Sc3Mg8 (R-3m) by r²SCAN -> bulk modulus B0 46 GPa
Ni2RhInB (P4/mmm) by r²SCAN -> bulk modulus B0 193 GPa
AlGaAg (P3m1, No. 156) by r²SCAN -> bulk modulus B0 90 GPa
NiAs-type MnSb (P6₃/mmc, No. 194) by r²SCAN -> bulk modulus B0 55 GPa